DFT results

WC gives a neutral vacancy on the P sublattice (site 4 of 5) in As1 B6 P5 (#8) (36 atoms/cell) (remark: doubtful) a total magnetic moment per cell of 0.042 Bohr magnetons and a maximum local spin moment of 0.002 Bohr magnetons. revTPSS predicts that substitutional Pb on the Sc site in Ba1 O6 Sc1 Sr1 Ta1 (#216) (site fraction 1/4) (remark: doubtful) has a total magnetic moment per cell of 0.407 Bohr magnetons and a maximum local spin moment of 0.143 Bohr magnetons.